Sc on Hf's site next to interstitial Cu in monoclinic HfO2 (P21/c) (charge +1, spin 1/2, about C1 symmetry, nucleus: Cu with 4 O at 1.90 to 1.93 Å, 1 Sc at 2.51 Å and 1 Hf at 2.59 Å, part of the defect and with the most spin) was studied in PBEsol on HSE06 geometries (remark: transition-metal guests' couplings missed their lab check; the orbital term is left out, and may be large), where its axial ⁶³Cu hyperfine coupling b (A∥ = a + 2b) equals -206 MHz.